At the PBEsol level, AlGa₂As₃ (P31m, #157) shows an elastic tensor component C13 of 31.80 GPa, an elastic tensor component C33 of 151.8 GPa, an elastic tensor component C44 of 33.15 GPa, an isotropic Poisson ratio (VRH) of 0.257, a Vickers hardness (empirical model) of 6.175 GPa and a longitudinal sound velocity v_l (polycrystalline) of 5.118 km s⁻¹. According to optB86b-vdW, the As_O defect (next to 1 Bi and 2 Mg) in Bi₂MgO₄ (C2/m, #12) (1 out of 16) (remark: doubtful) has a theoretical largest spacing between adjacent energy levels near the Fermi level of 0.571 eV. At the HISS level, SnTiZr₂Te₈ (P2/m, #10) shows a density of states within about 0.4 eV of the Fermi energy of 0.261 states/eV per atom. At the PBEsol level, Bi₈Pd₃Pt (R3̄, #148) shows a density of states within about 0.4 eV of the Fermi energy of 0.461 states/eV per atom. According to HISS+SOC, a (010) film of Nb5Ni (about 13 Å thick ({110} on the underlying cubic axes), with V for the outermost Nb) has a density of states within about 0.2 eV of the Fermi energy of 0.810 states/eV per atom. According to rev-vdW-DF2, SbAs₅S₃Se₆ (Cm, #8) (remark: doubtful: the gap is so narrow that the bands may be inverted) has a conduction-band effective mass of 0.12 m_e. According to r2SCAN, the Cd_Bi defect in BiPd₆Zr (P4/mmm, #123) (1 out of 4) has an energy of substitution of -1.22 eV. According to HSE12+SOC, the neutral S_Se defect (site 2 of 3) in ordered ZnS₀.₂₅Se₀.₇₅ (Cm, #8) (32 atoms/cell) has a theoretical largest spacing between adjacent energy levels near the Fermi level of 2.711 eV and a theoretical energy separation between the highest filled and lowest empty states of 2.711 eV. At the rMS-RPBEl level, the Sn₂Al₃CoY₃(101̄0) surface (P6̄2m, #189) (slab thickness = 6.2 Å) (remark: doubtful: it includes the strain energy of another functional's geometry) shows a γ_surf of 1.03 J m-2. At the PET-OMat-S (machine-learned potential) level, Zr₃Hf₃P₂As₂ (Cm, #8) (remark: doubtful: it relaxed to a cell whose proportions differ from the given one's by over 8%) shows a bulk modulus K of 125 GPa. At the r2SCAN level, a neutral Ta vacancy (next to 8 Ta) in Ti2Ta5 (I4/mmm) (35-atom cell, Ta-rich) shows a defect formation energy of 2.94 eV. At the MACE-MPA-0 (machine-learned potential) level, the neutral V_Li defect (site 2 of 2) in MnAgLi₂Cl₆ (P1, #1) (30-atom supercell, elemental reference states) shows a defect formation energy of 3.39 eV. At the r2SCAN level, PdNi₃Ti₄Hf₄ (Pm, #6) shows a density of states within about 0.4 eV of the Fermi energy of 0.849 states/eV per atom and a mixing enthalpy with respect to Pnma HfTiNi and Pnma HfTiPd of 3.481 meV atom⁻¹. At the HSE06 level, the neutral V_S defect (6-fold site) in BiCuSrS₃ (Cmcm, #63) (36 atoms/cell) shows a theoretical largest spacing between adjacent energy levels near the Fermi level of 1.160 eV and a theoretical energy separation between the highest filled and lowest empty states of 1.160 eV. At the r2SCAN level, the neutral V_N defect (next to 4 Sc and 2 Zr) in ZrSc₃N₄ (Cmmm, #65) (32 atoms/cell) shows a mean outward relaxation of the nearest neighbours around the defect of 0.072 Å and a displacement d_max of the most displaced host atom of 0.081 Å. According to HSE06, the neutral V_Ge defect in Al₇Ba₂Ge (P4̄m2, #115) (40-atom supercell, elemental reference states) (remark: doubtful: it includes the strain energy of another functional's geometry) has a defect formation energy of 1.19 eV.